First-principles data

HISS run on DyNi₂P₂ in I4/mmm finished: density of states within about 0.4 eV of the Fermi level = 0.220 states/eV per atom, spin polarisation near the Fermi level = 1.77 %, largest spin moment on one atom = 5.030 μB
r2SCAN+rVV10 run on MnFe₂Pt₈ in C2/m finished: magnetic moment = 1.22 μB per atom
PBEsol+D3(BJ) run on K₂MgH₄ in I4/mmm, (100) surface, 10.0 Å film finished: ionization energy = 3.62 eV
GGA-PBEsol run on TlCuHfSe₃ in Cmcm, Zn_{Cu} defect, 1 in 6 finished: calculated widest gap near the Fermi level = 0.537 eV, calculated gap between filled and empty levels = 0.000 eV
r²SCAN run on fergusonite LuNbO4 in C2/c, Ca substituting for Lu, 1 in 4 finished: net spin moment of the cell = 0.982 μB, largest spin moment on one atom = 0.070 μB
r2SCAN+rVV10 run on Ti₂NbB₄ in Immm finished: density of states within about 0.4 eV of the Fermi level = 0.284 states/eV per atom
MACE-MPA-0 (machine-learned potential) run on Ti₃VC₂N₂ in Cm, (010) surface, 7.4 Å film finished: surface energy = 2.83 J/m²
HSE run on SnGeSe2, neutral Ge vacancy (site 1 of 2) in a sheet, 32-atom cell (remark: doubtful: the k-mesh, or the interpolation on it, may be too coarse) finished: ionization energy = 4.75 eV
LDA run on La₂AuAl₇ in P4mm, Pb_{Al} defect (site 2 of 5), 1 in 28 finished: density of states within about 0.4 eV of the Fermi level = 0.432 states/eV per atom
PET-OMat-S (machine-learned potential) run on CoPtZn2 in Fm-3m, (110) surface, 10.4 Å film finished: surface energy = 1.42 J/m²
PET-OMAD-S (machine-learned potential) run on TiMo₂SiC₄ in P3m1 (remark: doubtful: it relaxed to a cell whose proportions differ from the given one's by over 8%) finished: shear modulus (Hill average) = 58.39 GPa, Young's modulus (Hill average) = 160.1 GPa, elastic constant C11 = 295.1 GPa, elastic constant C12 = 150.2 GPa, elastic constant C13 = 153.6 GPa, elastic constant C33 = 367.3 GPa
GGA-PBEsol run on CsCrTe₂ in R3̄m, (112̄0) surface, 8.3 Å film finished: work function = 3.18 eV
GGA-PBEsol run on Cu₂GeTe₃ (copper germanium telluride) in Cm, Nb_{Ge} defect, 1 in 5 finished: density of states within about 0.4 eV of the Fermi level = 0.305 states/eV per atom
rVV10 run on IrNiSe₄ in C2/m, Te_{Se} defect (next to 2 Ir and 1 Ni), 1 in 24 finished: substitution energy = 0.24 eV
MACE-MPA-0 (machine-learned potential) run on LaIr₂Ge₂ in P4/nmm, (100) surface, 6.4 Å film finished: surface energy = 1.24 J/m²
r²SCAN run on Nb₂BGe in P6₃/mmc, Zn_{Ge} defect, 1 in 8 (remark: doubtful) finished: substitution energy = 0.95 eV
HISS run on Y₅Ru₂O₁₂ in C2/m, Fe_{Ru} defect, 1 in 4 finished: calculated widest gap near the Fermi level = 2.257 eV, calculated gap between filled and empty levels = 2.257 eV, net spin moment of the cell = 12 μB, largest spin moment on one atom = 3.463 μB
GGA-PBEsol run on MoAs₂ (molybdenum diarsenide) in Cmc2₁, (100) surface, 9.7 Å film finished: density of states within about 0.2 eV of the Fermi level = 0.695 states/eV per atom
HSE run on CrPd3Au in C2/c, (001) surface, 4.5 Å film (remark: not the ground state) finished: work function = 4.96 eV
GGA-PBEsol run on Ta3Ti2VC6 in P-1, Mo substituting for Ta (site 2 of 2), 1 in 6 finished: density of states within about 0.4 eV of the Fermi level = 0.362 states/eV per atom
r2SCAN+D3(BJ) run on TeSe₂ in C2 (remark: doubtful) finished: hole mass (harmonic mean over directions) = 0.313 m_e
r²SCAN run on Na₄HF₃ in Pm3̄m, Ca_{Na} defect (next to 4 F and 2 H), 1 in 16 finished: lattice constant a = 4.717 Å, change in volume per atom = 5.686 %
HSE12s+SOC run on SrGeN₂ in P2₁/c, (001) surface, 13.1 Å film finished: calculated smallest direct gap = 2.615 eV
HSE run on YCoGa in P6̄2m finished: density of states within about 0.2 eV of the Fermi level = 0.560 states/eV per atom